crystal	space group	theory	remark	result
B2 RuAl	Pm-3m, No. 221	PBEsol+DMFT	-	largest paramagnetic-state d-shell local moment at long times 0.124 μ_B; instantaneous d-shell moment (maximum over sites) 1.411 μ_B
MnFeSnF6	C2, No. 5	DFT-r2SCAN	doubtful: the cell and its end members may not have kept one structure	formation energy referenced to the P-31m phases of Mn2SnF6 and Fe2SnF6 -5.388 meV per atom